DFT results

We ran DFT-PBEsol on zinc-blende ZnS in F-43m, no. 216 (ε_biax = +1.6% in the (001) plane) (remark: doubtful) and found that its mean biaxial stress (tension positive) is 1.200 GPa. We ran DFT (LDA) on α-copper gallium oxide (ε_biax = +1% in the (0001) plane) (remark: doubtful) and found that its mean biaxial stress (tension positive) is 2.552 GPa. We ran DFT-r2SCAN on rock-salt LiCl in Fm-3m (+3% biaxial strain in the (110) plane, other dimensions held) and found that its mean biaxial stress (tension positive) is 2.453 GPa. We ran DFT-PBEsol on sodium hexafluorophosphate in Fm-3m, no. 225 (under biaxial strain of +4.5% in the (001) plane, other dimensions fixed) and found that its mean biaxial stress (tension positive) is 1.737 GPa. We ran DFT-PBEsol on ScInGaN3 in P3m1, no. 156 (ε_biax = +0.75% in the (0001) plane) (remark: doubtful) and found that its mean biaxial stress (tension positive) is 3.531 GPa. When tetragonal lead titanate in P4mm, no. 99 (ε_biax = +2% in the (001) plane) is calculated with DFT-PBEsol (remark: doubtful), the mean biaxial stress (tension positive) is 3.284 GPa.